Simulation summary

* gas-phase reaction Li(dmap) + H2O → Li(OH) + Hdmap, dmap: 1-dimethylamino-2-propoxo: ωB97M(2)//PBE0-D3(BJ) (remark: not checked against measurements; the saddle lies below the separated products; the reactants first form a complex; the barrier from the reactants' complex may be much higher) Δ‡H (one step, 298 K, from separated reactants) -83.9 kJ/mol
* gas-phase reaction SiH2(NEt2)2 → SiH(NEt2) + HNEt2: PBE0-D3(BJ) (remark: not checked against measurements) ΔH‡ (298 K), one step 266.8 kJ/mol, STS − S_reactants at 298 K and 1 bar, single step -8 J/(mol K)
* gas-phase reaction SiI3OCH3 → SiHI3 + HCHO: ωB97M-V//PBE0-D3(BJ) (remark: this method missed its lab check on main-group barriers) enthalpy of activation at 298 K for a single step 323.4 kJ/mol
* the gas-phase reaction Nb(NMe2)5 + NH3 → Nb(NH2)(NMe2)4 + HNMe2: ωB97M(2)//PBE0-D3(BJ) (remark: not checked against measurements; the barrier from the reactants' complex may be much higher) Δ‡H (one step, 298 K, from separated reactants) 21.9 kJ/mol
* gas-phase reaction W(OtBu)6 → W(OH)(OtBu)5 + Me2C=CH2: ωB97M(2)//ωB97M-V (remark: not checked against measurements) ΔH‡ (298 K), one step 193.1 kJ/mol
* gas-phase reaction VCl4 + NH3 → VCl3(NH2) + HCl: r²SCAN-D4//PBE0-D3(BJ) (remark: not checked against measurements; the barrier from the reactants' complex may be much higher) Δ‡H (one step, 298 K, from separated reactants) 55.5 kJ/mol
* gas-phase reaction Co(acac)2 → Co(acac)(CH3) + CH3C(O)CHCO, acac: acetylacetonate: r²SCAN-D4//PBE0-D3(BJ) (remark: the same calculation in ωB97M-V missed its lab check on main-group barriers; the saddle lies below the separated products; a bond opens before this saddle, over an unknown barrier) enthalpy of activation at 298 K for a single step 226.7 kJ/mol
* gas-phase reaction Si3H8 → Si2H6 + SiH2: r²SCAN-D4//ωB97M-V (remark: the same calculation in ωB97M-V missed its lab check on main-group barriers; the saddle lies below the separated products) enthalpy of activation at 298 K for a single step 165.0 kJ/mol
* gas-phase reaction cyclo[C(CH3)CH2CH2CH2CH] → cyclo[C(CH3)CHCH2CHCH] + H2: CCSD(T)//PBE0-D3(BJ) (remark: the same calculation in ωB97M-V missed its lab check on main-group barriers) enthalpy of activation at 298 K for a single step 247.8 kJ/mol
* gas-phase conversion of TiF4 to Ti(SiH3)F3 via silylation by Si2H6 with release of SiH3F: PW6B95-D3(BJ)//ωB97X-D3(BJ) (remark: not checked against measurements) singlet TS enthalpy relative to isolated reactants (T = 298 K) 139.6 kJ/mol
* gas-phase reaction Zn(OiPr)2 + H2S → Zn(OiPr)(SH) + iPrOH: r²SCAN-D4//PBE0-D3(BJ) (remark: not checked against measurements; the reactants first form a complex; the barrier from the reactants' complex may be much higher) Δ‡H (one step, 298 K, from separated reactants) -28.1 kJ/mol
* gas-phase reaction GeH3F → GeH2 + HF: ωB97M-V//PBE0-D3(BJ) (remark: not checked against measurements) ΔH‡ (298 K), one step 251.6 kJ/mol, one-step activation free energy at 298 K and 1 bar 247 kJ/mol, one-step activation free energy at 500 K and 1 bar 245 kJ/mol, one-step activation free energy at 700 K and 1 bar 242 kJ/mol
* gas-phase protolysis Ni(CH2CHCH2)Cp + HI → NiCpI + CH3CHCH2: r²SCAN-D4//ωB97X-D3(BJ) (remark: the same calculation in ωB97M-V missed its lab check on activation energies) singlet TS enthalpy relative to isolated reactants (T = 298 K) 23.8 kJ/mol
* the gas-phase reaction Al(CH3CH(CH2)CH3)2(CH2CHCH2) → AlH(CH3CH(CH2)CH3)(CH2CHCH2) + CH3C(CH2)CH3: RPBE//PBE0-D3(BJ) (remark: the same calculation in ωB97M-V missed its lab check on main-group barriers; a bond opens before this saddle, over an unknown barrier) enthalpy of activation at 298 K for a single step 89.9 kJ/mol
* gas-phase reaction Hacac → CH3C(O)CHCCH2 + H2O, Hacac: acetylacetone (enol): ωB97M-V//PBE0-D3(BJ) (remark: this method missed its lab check on main-group barriers) enthalpy of activation at 298 K for a single step 374.7 kJ/mol
* gas-phase abstraction reaction of H atoms with ZrF4 to give ZrF3 and HF: r²SCAN-D4//ωB97X-D3(BJ) (remark: the same calculation in ωB97M-V missed its lab check on activation energies; the saddle lies below the separated products) H(TS) − H(separated reactants) at 298 K on the doublet (S = 1/2) surface 71.4 kJ/mol
* gas-phase oxidative addition CoCp(CO) + HCl → CoHCpCl(CO): r²SCAN-D4//ωB97X-D3(BJ) (remark: the same calculation in ωB97M-V missed its lab check on activation energies) enthalpy of activation at 298 K (triplet pathway, from separated reactants) 9.7 kJ/mol
* gas-phase reaction GaH2(NEtMe) → GaH3 + MeN=CHMe: PBE0-D3(BJ) (remark: not checked against measurements) ΔH‡ (298 K), one step 140.1 kJ/mol, STS − S_reactants at 298 K and 1 bar, single step -10 J/(mol K)
* gas-phase proton-transfer reaction SiH2Cl2 + H2O2 → SiH2ClOOH + HCl: PBE0-D3(BJ)//ωB97X-D3(BJ) (remark: the same calculation in ωB97M-V missed its lab check on activation energies; part of the path wasn't followed, so the barrier may be higher) singlet TS enthalpy relative to isolated reactants (T = 298 K) 57.9 kJ/mol
* gas-phase reaction SiH2Me2 → SiHMe + CH4: CCSD(T)//PBE0-D3(BJ) (remark: the same calculation in ωB97M-V missed its lab check) ΔH‡ (298 K), one step 308.4 kJ/mol
* gas-phase reaction NiF2 + SiH4 → NiHF + SiH3F: ωB97M(2)//PBE0-D3(BJ) (remark: not checked against measurements; oxidative addition wasn't searched) Δ‡H (one step, 298 K, from separated reactants) 6.2 kJ/mol
* gas-phase proton-transfer reaction HfI4 + CH3OH → Hf(CH3O)I3 + HI: r²SCAN-D4//ωB97X-D3(BJ) (remark: the same calculation in ωB97M-V missed its lab check on activation energies) singlet TS enthalpy relative to isolated reactants (T = 298 K) -4.8 kJ/mol
* gas-phase reaction Zn(vinyl)Cl → ZnHCl + C2H2: ωB97M(2)//PBE0-D3(BJ) (remark: not checked against measurements) ΔH‡ (298 K), one step 257.8 kJ/mol
* addition reaction MoOCl3 + HCl → Mo(OH)Cl4 in the gas phase: PBE0-D3(BJ)//ωB97X-D3(BJ) (remark: not checked against measurements) H(TS) − H(separated reactants) at 298 K on the doublet (S = 1/2) surface 37.5 kJ/mol
* gas-phase reaction InMe2(OiPr) → InMe2(OH) + propene: ωB97M-V//PBE0-D3(BJ) (remark: not checked against measurements) ΔH‡ (298 K), one step 250.3 kJ/mol, one-step activation free energy at 298 K and 1 bar 248 kJ/mol, one-step activation free energy at 500 K and 1 bar 247 kJ/mol, one-step activation free energy at 700 K and 1 bar 245 kJ/mol
* gas-phase reaction Al(CH3CH(CH2)CH3)2(acac) → AlH(CH3CH(CH2)CH3)(acac) + CH3C(CH2)CH3, acac: acetylacetonate: PBE0-D3(BJ) (remark: the same calculation in ωB97M-V missed its lab check on main-group barriers) enthalpy of activation at 298 K for a single step 193.8 kJ/mol, transition-state entropy relative to reactants at 298 K and 1 bar, one step 1 J/(mol K)
* gas-phase reaction PH2Br → PH + HBr: PBE0-D3(BJ)//ωB97M-V (remark: not checked against measurements; the products need a change of spin) ΔH‡ (298 K), one step 289.9 kJ/mol
* gas-phase reaction SiCl3(NHMe) → SiHCl3 + HN=CH2: ωB97M-V//PBE0-D3(BJ) (remark: not checked against measurements) ΔH‡ (298 K), one step 334.4 kJ/mol, one-step activation free energy at 298 K and 1 bar 339 kJ/mol, one-step activation free energy at 500 K and 1 bar 342 kJ/mol, one-step activation free energy at 700 K and 1 bar 345 kJ/mol
* the gas-phase reaction SbH2(vinyl) → SbH + C2H4: PBE0-D3(BJ) (remark: not checked against measurements; the products need a change of spin) ΔH‡ (298 K), one step 129.6 kJ/mol, STS − S_reactants at 298 K and 1 bar, single step -4 J/(mol K)
* gas-phase reaction Ga(tBu)3 + HF → Ga(tBu)2F + isobutane: r²SCAN-D4//PBE0-D3(BJ) (remark: not checked against measurements; the barrier from the reactants' complex may be much higher) Δ‡H (one step, 298 K, from separated reactants) -10.7 kJ/mol
* the gas-phase reaction Sn(NEtMe)2 → SnH(NEtMe) + MeN=CHMe: CCSD(T)//PBE0-D3(BJ) (remark: not checked against measurements) ΔH‡ (298 K), one step 134.0 kJ/mol
* homogeneous gas reaction in which BCl3 and SiH2Cl2 swap ligands to yield BHCl2 and SiHCl3: r²SCAN-D4//ωB97X-D3(BJ) (remark: not checked against measurements) singlet TS enthalpy relative to isolated reactants (T = 298 K) 83.5 kJ/mol